Crystal	Space group	System	Theory	Remark	Result
PtPdSi$_2$	Cc	Ga-for-Si substitution (site 2 of 4), doped with 12.5% gallium	DFT-PBEsol	-	density of electronic states g(E) within roughly 0.4 eV on either side of the Fermi level 0.251 states/eV per atom
η2-AlCu	C2/m	Au-for-Cu substitution (site 3 of 3), on 1 of 15 sublattice sites	DFT (LDA)	-	density of electronic states g(E) within roughly 0.4 eV on either side of the Fermi level 0.185 states/eV per atom
InGaSe2	P4/mmm	Sb substituting for Se (next to 4 Ga and 2 In), 1 in 16	DFT (LDA)	-	density of electronic states g(E) within roughly 0.4 eV on either side of the Fermi level 0.398 states/eV per atom
Pb$_3$Si$_2$C$_3$	-	2D slab	DFT (r2SCAN)	-	density of electronic states g(E) within roughly 0.4 eV on either side of the Fermi level 0.194 states/eV per atom
MgCuSn	F$\bar{4}$3m	-	LAK	-	density of electronic states g(E) within roughly 0.4 eV on either side of the Fermi level 0.317 states/eV per atom
Sn3CGe2	P3m1	-	optB88-vdW	-	density of electronic states g(E) within roughly 0.4 eV on either side of the Fermi level 0.171 states/eV per atom
RuAl	R-3m	-	DFT-PBE	-	density of electronic states g(E) within roughly 0.4 eV on either side of the Fermi level 0.755 states/eV per atom; isotropically averaged Drude plasma energy 7.606 eV; ab-plane unscreened plasma frequency 7.604 eV; ω$_p$ ∥ c 7.608 eV; ρ × λ (directional average) 5.752 10⁻¹⁶ Ω m²; ρλ perpendicular to the c-axis 5.751 10⁻¹⁶ Ω m²
Ta2Si	Fm-3m	-	DFT-PBE	-	density of electronic states g(E) within roughly 0.4 eV on either side of the Fermi level 0.665 states/eV per atom
Nb$_6$AlSb	Pm$\bar{3}$	neutral Nb-on-Sb antisite, 32-atom host supercell	DFT-PBE	-	density of electronic states g(E) within roughly 0.4 eV on either side of the Fermi level 1.045 states/eV per atom
NbMoS$_2$Se$_2$	P$\bar{6}$m2	In-for-Nb substitution, on 1 of 4 sublattice sites	RPBE	-	density of electronic states g(E) within roughly 0.4 eV on either side of the Fermi level 0.326 states/eV per atom
Cd3SnTe4	P4/mmm	-	DFT-PBE	doubtful	density of electronic states g(E) within roughly 0.4 eV on either side of the Fermi level 0.255 states/eV per atom
Ti$_4$C$_3$	R$\bar{3}$m	Hg-for-Ti substitution (site 2 of 2), on 1 of 16 sublattice sites	DFT-PBEsol	doubtful	density of electronic states g(E) within roughly 0.4 eV on either side of the Fermi level 0.583 states/eV per atom
Hf$_3$ZrNb$_4$N$_8$	P$\bar{6}$m2	neutral N vacancy defect (next to 3 Hf and 3 Nb), 32-atom host supercell	r2SCAN+SOC	-	density of electronic states g(E) within roughly 0.4 eV on either side of the Fermi level 0.368 states/eV per atom
Hf$_5$Ge$_3$	P6$_3$/mcm	-	LAK	-	density of electronic states g(E) within roughly 0.4 eV on either side of the Fermi level 0.464 states/eV per atom
Th$_3$ScAs$_4$	Pm$\bar{3}$m	-	LDA (VWN)	-	density of electronic states g(E) within roughly 0.4 eV on either side of the Fermi level 0.613 states/eV per atom
SnSi2Ge3	P3m1	neutral Si vacancy (site 2 of 2), 24-atom cell	DFT (LDA)	-	density of electronic states g(E) within roughly 0.4 eV on either side of the Fermi level 0.213 states/eV per atom
WC-type tungsten mononitride	-	Mo-for-W substitution, doped with 25% molybdenum	DFT (LDA)	-	density of electronic states g(E) within roughly 0.4 eV on either side of the Fermi level 0.502 states/eV per atom
Ti2AgLi	P4mm	Hf substituting for Ti (next to 4 Li and 8 Ti), 25% Hf	LDA (VWN)	-	density of electronic states g(E) within roughly 0.4 eV on either side of the Fermi level 0.634 states/eV per atom
TaMoS$_3$Se	P3m1	neutral Mo vacancy defect, 24-atom host supercell	r2SCAN+D3(BJ)	doubtful	density of electronic states g(E) within roughly 0.4 eV on either side of the Fermi level 0.653 states/eV per atom
NbRu2Al	Fm-3m	neutral Nb-on-Ru antisite, 32-atom cell	DFT (r2SCAN)	-	density of electronic states g(E) within roughly 0.4 eV on either side of the Fermi level 0.321 states/eV per atom
VGe3	Pm-3n	Si substituting for Ge, 16.7% Si	DFT-PBE	-	density of electronic states g(E) within roughly 0.4 eV on either side of the Fermi level 0.623 states/eV per atom; spin polarization P close to the Fermi level -16.35 %; net magnetic moment of the simulation cell (spin only) 3.312 μ_B; largest on-site spin moment 1.473 μ_B
thorium hexaboride (ThB$_6$)	Pm$\bar{3}$m	-	AM05	-	density of electronic states g(E) within roughly 0.4 eV on either side of the Fermi level 0.252 states/eV per atom
osmium (Os)	Cmcm	-	DFT (r2SCAN)	-	density of electronic states g(E) within roughly 0.4 eV on either side of the Fermi level 0.599 states/eV per atom
zirconium trichloride (ZrCl$_3$)	P6$_3$/mcm	-	PBE+D3(BJ)	doubtful	density of electronic states g(E) within roughly 0.4 eV on either side of the Fermi level 0.275 states/eV per atom
Mg2Sc	P63/mmc	Ag substituting for Mg, 1 in 16	DFT (r2SCAN)	-	density of electronic states g(E) within roughly 0.4 eV on either side of the Fermi level 0.955 states/eV per atom
Ru2B3	P63/mmc	neutral H interstitial, 40-atom cell	DFT-PBE	-	density of electronic states g(E) within roughly 0.4 eV on either side of the Fermi level 0.226 states/eV per atom
TiNb$_2$TaC$_4$	P2/m	neutral Ti-on-Ta antisite, 32-atom host supercell	DFT-PBEsol	-	density of electronic states g(E) within roughly 0.4 eV on either side of the Fermi level 0.329 states/eV per atom
Ru2Cl3Br3	Amm2	-	rVV10	-	density of electronic states g(E) within roughly 0.4 eV on either side of the Fermi level 0.604 states/eV per atom; shear modulus (VRH average) 8.90 GPa; Young's modulus (Voigt–Reuss–Hill average) 23.58 GPa
NbSi$_3$C$_4$	P3m1	N-for-C substitution (site 4 of 4), doped with 6.25% nitrogen	DFT-PBEsol	-	density of electronic states g(E) within roughly 0.4 eV on either side of the Fermi level 0.265 states/eV per atom
HfZr$_3$CN$_3$	R3m	-	DFT-PBEsol	-	density of electronic states g(E) within roughly 0.4 eV on either side of the Fermi level 0.295 states/eV per atom
Ti3NiSi4	Pm	-	DFT (LDA)	-	density of electronic states g(E) within roughly 0.4 eV on either side of the Fermi level 0.583 states/eV per atom
Zr10AlGaSn6	P-31m	-	MS2	-	density of electronic states g(E) within roughly 0.4 eV on either side of the Fermi level 0.603 states/eV per atom